Calculated properties

detailed balance with unit sticking on rev-vdW-DF2 predicts that atomic Br adsorbed on Mo/Si-terminated tetragonal MoSi2(110) (remark: this method missed its lab check on binding energies) has a log10 of the desorption rate constant in s⁻¹ (200 °C) of -20.9, a log10 of the desorption rate constant in s⁻¹ (300 °C) of -14.9 and a log10 of the desorption rate constant in s⁻¹ (400 °C) of -10.6.
detailed balance with unit sticking on r2SCAN+rVV10//rev-vdW-DF2 predicts that AlH3(N(CH3)3) adsorbed on Al/Ir-terminated IrAl(110) (remark: the same calculation in rev-vdW-DF2 missed its lab check on binding energies) has a log10 of the desorption rate constant in s⁻¹ (200 °C) of -27.2, a log10 of the desorption rate constant in s⁻¹ (300 °C) of -19.5 and a log10 of the desorption rate constant in s⁻¹ (400 °C) of -14.2.
detailed balance with unit sticking on rev-vdW-DF2 predicts that C₂H₆/NiAl(110) with mixed Al/Ni termination (remark: this method missed its lab check on binding energies) has a log10 of the desorption rate constant in s⁻¹ (200 °C) of 12.1, a log10 of the desorption rate constant in s⁻¹ (300 °C) of 12.3 and a log10 of the desorption rate constant in s⁻¹ (400 °C) of 12.4.
detailed balance with unit sticking on optB88-vdW//rev-vdW-DF2 predicts that Al(CH₃)F₂ adsorbed on the Rh(211) surface (remark: the same calculation in rev-vdW-DF2 missed its lab check on binding energies; some starts fell apart, so it may be short-lived) has a log10 of the desorption rate constant in s⁻¹ (200 °C) of -2.3, a log10 of the desorption rate constant in s⁻¹ (300 °C) of 1.0 and a log10 of the desorption rate constant in s⁻¹ (400 °C) of 3.3.
detailed balance with unit sticking on rev-vdW-DF2 gives PH₃ on Si-terminated NiSi₂(111) (remark: this method missed its lab check on binding energies) a log10 of the desorption rate constant in s⁻¹ (200 °C) of 12.0, a log10 of the desorption rate constant in s⁻¹ (300 °C) of 12.5 and a log10 of the desorption rate constant in s⁻¹ (400 °C) of 12.8.
detailed balance with unit sticking on rev-vdW-DF2 predicts that BH3 adsorbed on Ir(111) (remark: this method missed its lab check on binding energies) has a log10 of the desorption rate constant in s⁻¹ (200 °C) of -13.2, a log10 of the desorption rate constant in s⁻¹ (300 °C) of -8.0 and a log10 of the desorption rate constant in s⁻¹ (400 °C) of -4.4.
detailed balance with unit sticking on RPBE//rev-vdW-DF2 predicts that Ru(cymene)(chd) adsorbed on Ru(10-15) (chd: 1,3-cyclohexadiene, cymene: p-cymene) (remark: the same calculation in rev-vdW-DF2 missed its lab check on binding energies) has a log10 of the desorption rate constant in s⁻¹ (200 °C) of -3.5, a log10 of the desorption rate constant in s⁻¹ (300 °C) of 0.5 and a log10 of the desorption rate constant in s⁻¹ (400 °C) of 3.3.
detailed balance with unit sticking on RPBE//rev-vdW-DF2 gives 1,3-cyclohexadiene on the Mo(111) surface (chd: 1,3-cyclohexadiene) (remark: the same calculation in rev-vdW-DF2 missed its lab check on binding energies) a log10 of the desorption rate constant in s⁻¹ (200 °C) of 7.7, a log10 of the desorption rate constant in s⁻¹ (300 °C) of 9.5 and a log10 of the desorption rate constant in s⁻¹ (400 °C) of 10.7.
detailed balance with unit sticking on rev-vdW-DF2 gives Cu(iPr-amd) adsorbed on Cu(111) (iPr-amd: N,N'-diisopropylacetamidinate) (remark: this method missed its lab check on binding energies) a log10 of the desorption rate constant in s⁻¹ (200 °C) of -11.1, a log10 of the desorption rate constant in s⁻¹ (300 °C) of -5.8 and a log10 of the desorption rate constant in s⁻¹ (400 °C) of -2.1.
detailed balance with unit sticking on r2SCAN+rVV10//rev-vdW-DF2 predicts that HCHO adsorbed on the Al-terminated (110) surface of γ-TiAl (remark: the same calculation in rev-vdW-DF2 missed its lab check on binding energies; the slab's lower magnetic state isn't used) has a log10 of the desorption rate constant in s⁻¹ (200 °C) of -5.8, a log10 of the desorption rate constant in s⁻¹ (300 °C) of -1.8 and a log10 of the desorption rate constant in s⁻¹ (400 °C) of 1.0.
detailed balance with unit sticking on r2SCAN+rVV10//rev-vdW-DF2 gives SiH3F adsorbed on Ni-terminated δ-Ni2Si(100) (axes b < a < c) (remark: the same calculation in rev-vdW-DF2 missed its lab check on binding energies) a log10 of the desorption rate constant in s⁻¹ (200 °C) of -6.0, a log10 of the desorption rate constant in s⁻¹ (300 °C) of -2.1 and a log10 of the desorption rate constant in s⁻¹ (400 °C) of 0.6.
detailed balance with unit sticking on rev-vdW-DF2 gives PF₃ adsorbed on the Pt(111) surface (remark: this method missed its lab check on binding energies) a log10 of the desorption rate constant in s⁻¹ (200 °C) of -0.9, a log10 of the desorption rate constant in s⁻¹ (300 °C) of 2.1 and a log10 of the desorption rate constant in s⁻¹ (400 °C) of 4.2.